Simulation summary

formula & system & functional & remark & relative energy of substitutional Cu, referenced to the most stable Cu state there [eV] & interstitial or interstitialcy Cu defect energy, with the most stable Cu state there as zero [eV] \\
\hline
Cu diffusion along the coincidence interface of Ir(111) with N-terminated TiN(111) & matched at 16:13 surface cells, rotated by 13.9°, TiN strained by 0.8% and 0.8% & DFT-PBEsol & the same calculation in r2SCAN missed its lab check; an idealized interface & 0.53 & 0.00 \\